Calculated properties

Task: estimate the r2SCAN result for bazirite (BaZrSi3O9).
Answer: compression modulus 109 GPa